Computed values

PBEsol+DMFT at 600 K with a fixed double counting, paramagnetic predicts that TiFeAs in Pnma (double counting: fixed, bands: pbesol, kelvin: 600) has a PM-state E_gap (DMFT) of 0.0 eV, a DMFT mass enhancement of 2.61, an electronic specific heat coefficient γ per formula unit from dynamical mean-field theory of 34.6 mJ/(mol K²), a long-lived local magnetic moment (DMFT) of 1.24 μB and a largest single-axis instantaneous local moment from dynamical mean-field theory of 2.05 μB.